Calculated properties

- Mg3Li2Au (space group P-3m1): LAK density of states within about 0.2 eV of the Fermi level 0.310 states/eV per atom
- WMoS₂Te₂ (space group P3m1, #156): rVV10 energy of formation -0.4 eV/atom